## Cs2CaMgBi2 [P-4m2]
r2SCAN results
volume: 42.0 Å³ per atom